DFT results

V8Ge2C3N3 (P-3m1) by r2SCAN meta-GGA => shortest V–C bond length 2.00 Å, shortest V–N bond length 2.03 Å, shortest V–Ge bond length 2.66 Å
LaMnInS3 (#11) by r2SCAN+rVV10 => shortest Mn–S bond length 2.36 Å, shortest In–S bond length 2.89 Å, shortest La–S bond length 2.90 Å
Li5Ni4MnO10 (#2) by r2SCAN+U => shortest Ni–O bond length 1.87 Å, shortest Mn–O bond length 1.90 Å, shortest Li–O bond length 1.98 Å
phenanthrene (C14H10) by r2SCAN+rVV10 => shortest C–H bond length 1.08 Å, NN C–C separation 1.36 Å
Zr2Pt3 (#63) by r2SCAN meta-GGA => shortest Zr–Pt bond length 2.76 Å
Y6PtAs2Se3 (#12) by r2SCAN meta-GGA => shortest Y–Pt bond length 2.81 Å, shortest Y–As bond length 2.84 Å, shortest Y–Se bond length 2.92 Å
LiLa2MnSe5 (Cmc21) by r2SCAN meta-GGA => shortest Li–Se bond length 2.47 Å, shortest Mn–Se bond length 2.50 Å, shortest La–Se bond length 3.02 Å
VPtGa (#65) by r2SCAN meta-GGA => shortest Pt–Ga bond length 2.64 Å, NN V–V separation 2.64 Å
LiPb2GaCl6 (#146) by r2SCAN+rVV10 => shortest Li–Cl bond length 2.53 Å, shortest Ga–Cl bond length 2.82 Å, shortest Pb–Cl bond length 2.89 Å
V5CrRu2 (I4/mmm) by r2SCAN meta-GGA => shortest V–Cr bond length 2.54 Å, NN V–V separation 2.54 Å, shortest V–Ru bond length 2.59 Å
CaFeIrGe2 (I-4m2) by r2SCAN meta-GGA => shortest Fe–Ge bond length 2.45 Å, shortest Ir–Ge bond length 2.45 Å, shortest Ca–Ge bond length 3.13 Å
Mn6RuRh (#123) by r2SCAN meta-GGA => NN Mn–Mn separation 2.66 Å, shortest Mn–Rh bond length 2.66 Å, shortest Mn–Ru bond length 2.66 Å
Co2BeGe (#225) by r2SCAN meta-GGA => shortest Co–Be bond length 2.36 Å, shortest Co–Ge bond length 2.36 Å
Y2CuGa2 (#127) by r2SCAN meta-GGA => NN Ga–Ga separation 2.63 Å, shortest Cu–Ga bond length 2.65 Å, shortest Y–Ga bond length 2.92 Å
Li2Mg2Si4O11 (P-1) by r2SCAN meta-GGA => shortest Si–O bond length 1.58 Å, shortest Li–O bond length 1.92 Å, shortest Mg–O bond length 1.98 Å
Cr5MnSi2 (#115) by r2SCAN meta-GGA => NN Cr–Cr separation 2.25 Å, shortest Cr–Mn bond length 2.27 Å, shortest Mn–Si bond length 2.52 Å